Simulation summary

Compound & Space group & Case & Functional & Remark & Result \\
\hline
Ga$_{3}$La$_{2}$Rh$_{4}$Zn & P$\bar{4}$m2 & - & r2SCAN meta-GGA & - & DOS near E$_{F}$ (about ±0.4 eV) 0.464 states/eV per atom \\
UBiTe & P4/nmm & - & PBEsol+D3(BJ)-ATM & - & DOS near E$_{F}$ (about ±0.4 eV) 2.241 states/eV per atom; spin polarization near the Fermi level 86.05 %; maximum local spin moment 2.403 Bohr magnetons \\
WC-type MoN & - & Br dopant on a N site (Br$_{N}$), 5.56% Br & HSE06 hybrid DFT & - & DOS near E$_{F}$ (about ±0.4 eV) 0.394 states/eV per atom \\
Se$_{3}$Ta & P2$_{1}$/m & - & rMS-RPBEl & - & DOS near E$_{F}$ (about ±0.4 eV) 0.183 states/eV per atom \\
Mg$_{7}$Sn & I4/mmm & Al dopant on a Sn site (Al$_{Sn}$), 1 in 9 & optB88-vdW & - & DOS near E$_{F}$ (about ±0.4 eV) 0.387 states/eV per atom \\
SrCaBi6 & P4/mmm & La substituting for Sr, 1 in 4 & r2SCAN meta-GGA & doubtful & DOS near E$_{F}$ (about ±0.4 eV) 0.544 states/eV per atom \\
NbS & P-6m2 & Fe substituting for Nb, 12.5% Fe & TASK & - & DOS near E$_{F}$ (about ±0.4 eV) 0.505 states/eV per atom; spin polarization near the Fermi level -9.42 %; total spin moment per cell 2.868 Bohr magnetons; maximum local spin moment 2.925 Bohr magnetons \\
Ba$_{3}$MoO$_{9}$Ti$_{2}$ & P$\bar{3}$m1 & neutral O vacancy (V$_{O}$) (next to 1 Mo and 1 Ti), 30-atom cell & HSE06 hybrid DFT & - & DOS near E$_{F}$ (about ±0.4 eV) 0.234 states/eV per atom \\
N$_{7}$Nb$_{4}$Ta$_{3}$ & Amm2 & O dopant on a N site (O$_{N}$) (site 1 of 7), 14.3% O & optB86b-vdW & - & DOS near E$_{F}$ (about ±0.4 eV) 0.216 states/eV per atom \\
OPRuY & P4/nmm & neutral O vacancy (V$_{O}$), 32-atom cell & HSEsol & - & DOS near E$_{F}$ (about ±0.4 eV) 0.176 states/eV per atom \\
Hf$_{6}$N$_{7}$Ti & R$\bar{3}$ & neutral native N interstitial (N$_{i}$), 28-atom cell & GGA-PBEsol & - & DOS near E$_{F}$ (about ±0.4 eV) 0.292 states/eV per atom \\
A15 GeNb$_{3}$ & Pm$\bar{3}$n & Fe dopant on a Ge site (Fe$_{Ge}$), 1 in 8 & HSE06 hybrid DFT & - & DOS near E$_{F}$ (about ±0.4 eV) 0.771 states/eV per atom \\
C15 TiCo2 & Fd-3m & Pt substituting for Co, 1 in 16 & GGA-PBEsol & - & DOS near E$_{F}$ (about ±0.4 eV) 1.403 states/eV per atom \\
In$_{7}$Pd$_{3}$ & Im$\bar{3}$m & Pt dopant on a Pd site (Pt$_{Pd}$), 1 in 12 & HSE06 hybrid DFT & - & DOS near E$_{F}$ (about ±0.4 eV) 0.189 states/eV per atom \\
C$_{7}$Hf$_{5}$Zr$_{2}$ & I4/mmm & - & HSE06 hybrid DFT & - & DOS near E$_{F}$ (about ±0.4 eV) 0.101 states/eV per atom \\
CaMg$_{8}$Pd$_{4}$ & C2/m & Cu dopant on a Pd site (Cu$_{Pd}$), 1 in 8 & r2SCAN meta-GGA & - & DOS near E$_{F}$ (about ±0.4 eV) 0.410 states/eV per atom \\